First-principles data

amorphous InGaZnO4 (cooled at 3 K/ps), In atom (with a share of the trapped electrons; neighbours O at 2.10, 2.25, 2.42 and 2.45 Å; nearest metal Ga at 2.66 Å; 3.48 Å from the defect) at interstitial H (charge -1; as a hydroxyl; nearest metals Ga at 2.4 Å, Zn at 2.5 Å, Zn at 2.9 Å, Zn at 2.9 Å and Ga at 3.1 Å) by HSE06 ΔSCF on r2SCAN geometries (remark: not checked against measurements; a learned potential made the glass; metals trap two of the electrons, and in HSE06 such forms are almost never as stable as charge +1; without the cell's charged background, about 0.2 eV higher per unit of positive charge) → In 3d chemical shift in binding energy, referenced to the average of all In sites in the defect-free film -0.47 eV